Computed values

According to GGA-PBEsol, scheelite SrWO4 [I41/a] (+0.75% uniaxial strain along [110]) has a static dielectric constant ε0 of 9. As measured, unstrained SrWO4 (scheelite, I41/a) has a static permittivity of 8.1 (ceramic, at microwave frequency).
At the GGA-PBEsol level, Ga2 Si1 Te1 [I-42d] (uniaxial strain ε = -2% along [001]) (remark: doubtful) shows a static dielectric constant ε0 of 17.
At the GGA-PBEsol level, Al2 Ba1 Se2 Te2 [Cccm] shows a static dielectric constant ε0 of 10.
According to r²SCAN, RbKAuAs [Ama2] (remark: doubtful) has a static dielectric constant ε0 of 12.
At the r²SCAN level, NaLi2AgI4 [I-42m] (-3% uniaxial strain along [110]) shows a static dielectric constant ε0 of 5.
According to GGA-PBEsol, Sr2SiGeN4 [I-4] has a static dielectric constant ε0 of 15.
At the r2SCAN+D4 level, K2NiF4-type Ca2SiO4 [I4/mmm] (+2% biaxial strain in the (100) plane) shows a static dielectric constant ε0 of 16.
According to GGA-PBEsol, Br1 Ca1 I2 K1 [Cmcm] has a static dielectric constant ε0 of 7.